Computed values

We ran rev-vdW-DF2 on Ga2As2Te5 (P-3m1, trigonal) and found that its theoretical density is 6.29 g/cm^3, its decomposition energy ΔEd (compound minus competing phases) is 81 meV atom⁻¹ and its electronic DOS g(EF) is 0.50 per eV per atom.
We ran r2SCAN meta-GGA on Cs2PtC2 (P-3m1, trigonal) and found that its compression modulus is 37 GPa.
We ran revTPSS on MoZn7 (Fm-3m, cubic) and found that its net magnetization is 0.00 Bohr magnetons per atom.
When Nb5Se2 (I4/mmm) is calculated with r²SCAN+rVV10, the atomic volume is 18.9 Å3/atom.
We ran DFT-LDA on UB12 (Fm-3m, cubic) (compare: elements) and found that its calculated LDA band gap is 0.00 eV. In the lab, it shows a band gap of 0 eV (cubic UB12 type, a metal, no gap).
We ran r2SCAN meta-GGA on Ni-lizardite (Ni3Si2O5(OH)4) and found that its compression modulus is 72 GPa.
When the Th2NiP2 (10-10) surface (P63/mmc, hexagonal) (no spin) is calculated with r2SCAN meta-GGA, the specific surface energy is 1.55 J/m².
We ran r2SCAN meta-GGA on Rb4ThO4 (C2/m) and found that its ΔEf is -2.17 eV atom⁻¹.
We ran RPBE on the InAsS (100) surface (P21/m, monoclinic) and found that its Ead of H using RPBE is 0.95 eV.
We ran r2SCAN meta-GGA on delta′-Ti2N (I41/amd, tetragonal) and found that its r²SCAN adsorption energy of OH is -2.28 eV.
We ran r2SCAN meta-GGA on the Ba8Sr8HfTi15O48 (110) surface (Imm2, orthorhombic) and found that its specific surface energy is 1.15 J/m².
We ran r²SCAN+rVV10 on K2Cu2SnTe4 (Ibam) and found that its calculated VBM–CBM gap is 0.47 eV.